Computed values

We ran RPBE on rescaled r2SCAN geometries on (111) cleavage through a layer of substitutional Ru on Rh sites in cubic Rh (rhodium) (space group Fm-3m) (Γ_Ru = 4.0 nm⁻² (1 per 4 primitive 2D cells), cell charge q = 0, cleaved between atomic planes spaced by 2.19 Å) (remark: not checked against measurements; may be of another magnetic state) and found that its change in work of separation per Ru solute atom vs. the undoped crystal, without surface relaxation is 0.32 eV, its critical stress σ_c for rigid cleavage, estimated at the r²SCAN peak-stress opening is 31.2 GPa and its peak traction change Δσ_max/σ_max,0 relative to the pure crystal (estimated at the r²SCAN peak opening) is 4.8 %.
When the point defect N(i) in β-silicon carbide (3C polytype, charge 0, C2v symmetry, local vibrational mode: the highest of 4, mainly a stretch of C-N) is calculated with HSE06 at r2SCAN's lattice, the harmonic vibrational frequency is 1348 cm^-1.
We ran HISS on interstitial O near the interface of amorphous SiO2 on amorphous InGaZnO4 (1.8 Å into the amorphous SiO2 from interface 1, bonded to 2 Si at charge +2, bonded to 2 Si at charge -2) (remark: one site in one model; includes a wider rearrangement of the stack; the defect moves or rebonds away from this site; not converged with the cell's size; the same calculation in HSE06 missed its lab check) and found that its effective electron correlation energy, U_eff, of the defect in charge state 0 is 1.63 eV.
We ran r²SCAN on a Ga dangling bond (backed by three N) with added NH2 near the interface of HfO2 on GaN(0001) (0.7 Å into the GaN from its (0001) gallium-face interface with HfO2 (interface 1)) (remark: one site in one model; shallow levels aren't counted; a lower structure may be missing; the passivant also bonds to other atoms; its depth differs with its charge) and found that its stable charge state for E_F from E_V to E_C in GaN is 0.00 e.
We ran r²SCAN on polar orthorhombic (Pca21) HfO2 with Sn on 6.25% of the cation sites ((111) film at 0% biaxial strain, one quasi-random Hf30Sn2O64 cell, uniform polarization reversal with oxygen crossing the cation planes, through Pbcm) (remark: the same calculation in r2SCAN+rVV10 missed its lab check; real films switch at far lower fields) and found that its forward intrinsic coercive field (maximum-slope estimate from the switching path) is 17.9 MV/cm and its E_c,int from the path's maximum slope, backward direction is 18.2 MV/cm.
We ran HSE on Al on La's site next to N on O's site in hexagonal La2O3 (space group P-3m1) (charge +2, spin 1/2, on the O site with 4 La at a mean 2.39 Å, about C1 symmetry, nucleus: O with 1 N at 1.37 Å and 5 La at 2.70 to 3.11 Å, 1.37 Å from the atom with the most spin) and found that its site-projected net spin of p character (PAW sphere) is 0.199 electrons.
We ran r²SCAN on an O atom (bonded to 2 In and 2 Zn; 3.81 Å from the defect) at an O vacancy holding two H (charge +2; as one H on metal and a hydroxyl; the missing O was bonded to 4 In; nearest metals In at 2.1 Å, In at 2.3 Å, In at 2.3 Å, In at 2.7 Å and Zn at 3.7 Å) in amorphous oxide of In and Zn in the atomic ratio 2:1 (remark: such values missed their lab check; a learned potential made the glass; the sign means little, as η is near 1) and found that its C_Q(¹⁷O) is 2.41 MHz and its asymmetry parameter η of the electric field gradient tensor is 0.97.
When a Cl atom (in Cl2HSi; bonded to Si, and to Cu of the surface) of reacted SiHCl3 (split into Cl2HSi (on Cu) and Cl (on Cu)) on bare Cu(100) surface (surface concentration Γ = 0.99 nm⁻²) is calculated with r2SCAN+rVV10 (remark: other products may be lower), the chlorine–silicon bond length is 2.17 Å, the adsorbate–substrate bond distance d(Cl–Cu) is 2.49 Å and the height relative to the topmost heavy atom of the surface before adsorption is 2.5 Å.
We ran PBEsol ΔSCF on r2SCAN+rVV10 geometries on an N atom (in a molecule with no bond to the surface; bonded to 2 C) of intact adsorbed 1,2,4-triazole on Si(100)-(2×1), with one OH and one H on each dimer, and every OH on the same side of the row (coverage 0.85 per nm²) (remark: not checked against measurements; the surface is metastable, as it has a lower form) and found that its core-level N 1s binding-energy shift (relative to N bonded to 2 C in gaseous triazole) is -1.29 eV.
We ran PBEsol on HSE06 geometries on Ga(As)-H(i) in ZB gallium arsenide (charge 0, spin 1/2, about Cs symmetry, nucleus: As with 4 Ga at 2.44 to 2.47 Å, 3.95 Å from the atom with the most spin, mean of 2 alike) (remark: rough, as it's sensitive to the k-mesh) and found that its ⁷⁵As NQCC is -7.03 MHz.
When the reaction HfH(NH2)* → HfH* + NH2* on Hf/N-terminated HfN(100) is calculated with RPBE//rev-vdW-DF2 (remark: this method puts whole depositions too far uphill), the reaction energy at infinite separation of the adsorbed species is 1.30 eV.
When CH3CH(CH3)NH adsorbed on Al-terminated NiAl(100) is calculated with optB88-vdW//rev-vdW-DF2 (remark: the same calculation in rev-vdW-DF2 missed its lab check), the formation energy referenced to gas-phase CH4, NH3 and H2 is 0.01 eV.
When one CO molecule in non-crystalline TiSi2O6 is calculated with rev-vdW-DF2 on r2SCAN+rVV10 geometries (remark: not checked against measurements; a learned potential made the glass; in some cells counted from a lower form of the glass), the median over 5 cells of the minimum solution energy (relative to the free gas, negative if bound) is -0.33 eV.
We ran r²SCAN on tetragonal IrO2 (iridium oxide) (space group P42/mnm) (rutile-type, pulled along [110] with all other stress components at zero) (remark: past the first instability in r2SCAN) and found that its true axial stress σ_t under 15% tensile strain is 38.8 GPa, its true axial stress σ_t under 16.3% tensile strain is 39.0 GPa, its true axial stress σ_t under 17.5% tensile strain is 38.8 GPa, its true axial stress σ_t under 18.8% tensile strain is 37.4 GPa and its true axial stress σ_t under 20% tensile strain is 34.8 GPa.
When the point defect Ag(In) in bixbyite indium oxide (space group Ia-3) (on In bonded to 6 O at 2.18 Å on average, magnetization 1 μB per cell at charge +1 and 0 μB per cell at charge 0, not the lowest-energy form at charge 0) is calculated with HISS (remark: the host also self-traps holes; such values missed their lab check), the classical (Franck-Condon) emission energy for radiative hole capture at charge 0 is 0.34 eV and the vertical photoionization energy for hole emission from charge state +1 is 2.28 eV.
When V(B)-H(i) in c-boron nitride (charge 0, spin 1, about C3v symmetry, nucleus: N with 3 B at 1.51 to 1.53 Å, with the most spin, mean of 3 alike) is calculated with DD-PBE0 on HSE06 geometries, the a_iso(¹⁴N) is 20.9 MHz, the ¹⁴N anisotropic hyperfine constant b (A∥ = a + 2b) is 14.0 MHz, the ¹⁴N quadrupole coupling constant e²qQ/h is 1.73 MHz and the spin-up minus spin-down electron count in the atom's Voronoi cell is 0.512 electrons.